Simulation summary

Within DFT-r2SCAN, FeRhIrPd (space group P4mm) is found to have a states at Fermi level with spin-orbit coupling of 1.00 per eV per atom.

NiRhSn2 (space group P-3m1) was studied in DFT-r2SCAN, where its states at Fermi level with spin-orbit coupling equals 0.44 per eV per atom.

Cs3Ag2HgCl9 (space group P-3m1) was studied in r²SCAN+rVV10, where its states at Fermi level with spin-orbit coupling equals 0.22 per eV per atom.

Ta2CoIr5 (space group Amm2) was studied in DFT-r2SCAN, where its states at Fermi level with spin-orbit coupling equals 0.35 per eV per atom and its cohesive energy with spin-orbit coupling equals 7.09 eV/atom.

Within DFT-r2SCAN, TiTaNb2 (space group P4/mmm) is found to have a states at Fermi level with spin-orbit coupling of 1.62 per eV per atom and a cohesive energy with spin-orbit coupling of 6.17 eV/atom.

Within DFT-r2SCAN, Sc4Ta2Al3C3 (space group C2/c) is found to have a states at Fermi level with spin-orbit coupling of 0.46 per eV per atom and a cohesive energy with spin-orbit coupling of 6.02 eV/atom.

Within DFT-r2SCAN, Ni14IrCu (space group Amm2) is found to have a states at Fermi level with spin-orbit coupling of 1.16 per eV per atom and a cohesive energy with spin-orbit coupling of 4.61 eV/atom.

BaAgAu2In (space group I-4m2) was studied in DFT-r2SCAN, where its states at Fermi level with spin-orbit coupling equals 0.35 per eV per atom.

Within DFT-r2SCAN, Ti3IrS6 (space group R-3) is found to have a states at Fermi level with spin-orbit coupling of 0.47 per eV per atom and a cohesive energy with spin-orbit coupling of 5.13 eV/atom.

Within DFT-r2SCAN, TaWAl2 (space group Pm) is found to have a states at Fermi level with spin-orbit coupling of 0.37 per eV per atom and a cohesive energy with spin-orbit coupling of 5.75 eV/atom.

Within DFT-r2SCAN, Y3ThP4 (space group Cmmm) is found to have a states at Fermi level with spin-orbit coupling of 0.21 per eV per atom.

Within DFT-r2SCAN, TiTaB3 (space group Cmcm) is found to have a states at Fermi level with spin-orbit coupling of 0.14 per eV per atom and a cohesive energy with spin-orbit coupling of 7.16 eV/atom.

Within r²SCAN+rVV10, CsAgScTe3 (space group P21/m) is found to have a states at Fermi level with spin-orbit coupling of 0.31 per eV per atom.

Within DFT-r2SCAN, TiVSb (space group I4/mmm) is found to have a states at Fermi level with spin-orbit coupling of 0.63 per eV per atom.

Ti2VPt (space group P42/mmc) was studied in DFT-r2SCAN, where its states at Fermi level with spin-orbit coupling equals 0.93 per eV per atom and its cohesive energy with spin-orbit coupling equals 5.40 eV/atom.

Ni5Pt4 (space group I4/mmm) was studied in DFT-r2SCAN, where its states at Fermi level with spin-orbit coupling equals 1.29 per eV per atom and its cohesive energy with spin-orbit coupling equals 4.91 eV/atom.